Computed values

Crystal	System	Functional	Nearest Cu neighbor distance of the Hf solute [Å]	Atoms-in-molecules (AIM) charge of the Hf solute atom [e]	V_Vor(Hf solute) [Å^3]
Hf solute atom in the Σ9 (221)/[1-10] symmetric tilt GB of face-centred cubic Cu	ground-state solute position, one solute per 0.77 nm² of boundary	r2SCAN meta-GGA	2.49	1.65	14.3